Computed values

When the splitting of surface-bound HCOOH into surface-bound HCOO and one H adatom on Ru(10-15) with C6H5C2H5 preadsorbed at an areal density of 1.8 nm⁻² (1.69 nm² cell, PhEt: ethylbenzene) is calculated with harmonic transition-state theory on rev-vdW-DF2 (remark: this method missed its lab check on clean surfaces' barriers), the 300 °C reverse rate constant per site at unit coverages, log10(k/s⁻¹) is -4.8.
We ran harmonic transition-state theory on RPBE//rev-vdW-DF2 on Al(Me-amd)I2(ads) → AlI2(ads) + Me-amd(ads) on Al-terminated NiAl(100) (Me-amd: N,N'-dimethylacetamidinate) (remark: an adsorbate has partly split; the surface itself rearranges; only an estimate, as no saddle converged; further bonds break past the saddle) and found that its 300 °C reverse rate constant per site at unit coverages, log10(k/s⁻¹) is 1.3.
When the reaction SiBr4* → SiBr3* + Br* on Mo(111) is calculated with harmonic transition-state theory on optB88-vdW//rev-vdW-DF2 (remark: the same calculation in rev-vdW-DF2 missed its lab check on barriers; it probably has a faster way to split; no saddle, as the path falls straight to the products; a reactant or product has no intact minimum; further bonds break past the saddle), the 300 °C reverse rate constant per site at unit coverages, log10(k/s⁻¹) is -22.9.
We ran harmonic transition-state theory on RPBE//rev-vdW-DF2 on the ALD surface step N2H4* + F* → NH2NH* + HF* on Rh(111) with 9.9 nm⁻² of preadsorbed F (1.01 nm² cell) (remark: an adsorbed state may be short-lived) and found that its 300 °C reverse rate constant per site at unit coverages, log10(k/s⁻¹) is 7.5.